{"formula": "4H-SiC", "sg": "P63mc", "case": "vanadium (V, which isn't a vacancy) on Si's site next to a vacancy of C, on the hexagonal site of C and the hexagonal site of Si, net spin 0 μB at charge -1 and 1 μB at charge -2, in a metastable form at charge -2", "xc": "HISS", "remark": "such values missed their lab check", "reorganization energy in charge state -1, from the optimized geometry of charge state -2 [eV]": 0.38, "S (q = -1, from the q = -2 geometry)": 6.4, "effective phonon energy at charge -1, -1/-2 configuration coordinate [meV]": 51, "reorganization energy in charge state -2, from the optimized geometry of charge state -1 [eV]": 0.39, "S (q = -2, from the q = -1 geometry)": 6.3, "effective phonon energy at charge -2, -1/-2 configuration coordinate [meV]": 54}
{"formula": "cubic indium sesquioxide", "case": "N atom occupying an O lattice site, total magnetic moment 0 μB for q = +1 and 1 μB for q = 0", "xc": "r2SCAN meta-GGA", "remark": "one charge is never the lowest (negative U); from an extrapolated curve; such values missed their lab check", "reorganization energy in charge state +1, from the optimized geometry of charge state 0 [eV]": 1.24, "reorganization energy in charge state 0, from the optimized geometry of charge state +1 [eV]": 3.36}
{"formula": "monoclinic hafnium dioxide", "sg": "#14", "case": "F–Ti defect pair (F_O–Ti_Hf), O site with Hf coordination number 3 and average bond distance 2.08 Å, supercell moment 1 μB for charge 0, 2 μB for charge -1", "xc": "DD-r2SCAN", "remark": "such values missed their lab check", "reorganization energy in charge state 0, from the optimized geometry of charge state -1 [eV]": 1.03, "S (q = 0, from the q = -1 geometry)": 17, "effective phonon energy at charge 0, 0/-1 configuration coordinate [meV]": 56, "reorganization energy in charge state -1, from the optimized geometry of charge state 0 [eV]": 0.98, "S (q = -1, from the q = 0 geometry)": 17, "effective phonon energy at charge -1, 0/-1 configuration coordinate [meV]": 52}
{"formula": "ordered Hf0.5Zr0.5O2", "sg": "#7", "case": "oxygen divacancy (V_O–V_O), Hf2Zr1-coordinated O site (⟨d⟩ 2.11 Å) and Hf2Zr2-coordinated O site (⟨d⟩ 2.19 Å), net magnetization 0 μB at charge +2, 1 μB at charge +1", "xc": "HISS", "remark": "a lower electronic state was found; such values missed their lab check", "reorganization energy in charge state +2, from the optimized geometry of charge state +1 [eV]": 1.28, "S (q = +2, from the q = +1 geometry)": 43, "effective phonon energy at charge +2, +2/+1 configuration coordinate [meV]": 25, "reorganization energy in charge state +1, from the optimized geometry of charge state +2 [eV]": 1.30, "S (q = +1, from the q = +2 geometry)": 43, "effective phonon energy at charge +1, +2/+1 configuration coordinate [meV]": 26}
{"formula": "corundum (aluminium oxide)", "case": "Ta in an interstitial position, total spin moment of 2 μB in the -1 charge state and 1 μB in the -2 charge state, with a metastable structure in the -1 charge state", "xc": "r2SCAN meta-GGA", "remark": "one charge is never the lowest (negative U); such values missed their lab check", "reorganization energy in charge state -1, from the optimized geometry of charge state -2 [eV]": 1.17, "S (q = -1, from the q = -2 geometry)": 22, "effective phonon energy at charge -1, -1/-2 configuration coordinate [meV]": 43, "reorganization energy in charge state -2, from the optimized geometry of charge state -1 [eV]": 1.15, "S (q = -2, from the q = -1 geometry)": 22, "effective phonon energy at charge -2, -1/-2 configuration coordinate [meV]": 42}
{"formula": "aluminium nitride (AlN)", "case": "Zn–vacancy defect pair (Zn_Al–V_Al), total spin moment of 2 μB in the -2 charge state and 1 μB in the -3 charge state, with a metastable structure in the -3 charge state", "xc": "HSE06 hybrid DFT", "remark": "the pair isn't bound at some charges; such values missed their lab check", "reorganization energy in charge state -2, from the optimized geometry of charge state -3 [eV]": 0.69, "S (q = -2, from the q = -3 geometry)": 10, "effective phonon energy at charge -2, -2/-3 configuration coordinate [meV]": 59, "reorganization energy in charge state -3, from the optimized geometry of charge state -2 [eV]": 0.78, "S (q = -3, from the q = -2 geometry)": 11, "effective phonon energy at charge -3, -2/-3 configuration coordinate [meV]": 65}
{"formula": "elemental silicon (Si)", "case": "Cd on a lattice site, total magnetic moment 1 μB for q = -1 and 0 μB for q = -2", "xc": "DD-r2SCAN", "remark": "such values missed their lab check", "reorganization energy in charge state -1, from the optimized geometry of charge state -2 [eV]": 0.11, "S (q = -1, from the q = -2 geometry)": 5.1, "effective phonon energy at charge -1, -1/-2 configuration coordinate [meV]": 22, "reorganization energy in charge state -2, from the optimized geometry of charge state -1 [eV]": 0.13, "S (q = -2, from the q = -1 geometry)": 5.6, "effective phonon energy at charge -2, -1/-2 configuration coordinate [meV]": 24}
{"formula": "monoclinic gallia", "case": "Sb atom occupying a Ga lattice site, Ga site with O coordination number 6 and average bond distance 2.00 Å, supercell moment 1 μB for charge +1, 0 μB for charge 0", "xc": "r2SCAN meta-GGA", "remark": "one charge is never the lowest (negative U); such values missed their lab check", "reorganization energy in charge state +1, from the optimized geometry of charge state 0 [eV]": 1.09, "S (q = +1, from the q = 0 geometry)": 27, "effective phonon energy at charge +1, +1/0 configuration coordinate [meV]": 34, "effective phonon energy at charge 0, +1/0 configuration coordinate [meV]": 39}
{"formula": "low quartz (silicon dioxide)", "case": "C–F defect pair (C_Si–F_O), total spin moment of 1 μB in the 0 charge state and 0 μB in the -1 charge state, with a metastable structure in the -1 charge state", "xc": "HSE06 hybrid DFT", "remark": "it has rearranged away from the named sites; such values missed their lab check", "reorganization energy in charge state 0, from the optimized geometry of charge state -1 [eV]": 1.99, "S (q = 0, from the q = -1 geometry)": 38, "effective phonon energy at charge 0, 0/-1 configuration coordinate [meV]": 46, "reorganization energy in charge state -1, from the optimized geometry of charge state 0 [eV]": 1.86, "S (q = -1, from the q = 0 geometry)": 32, "effective phonon energy at charge -1, 0/-1 configuration coordinate [meV]": 52}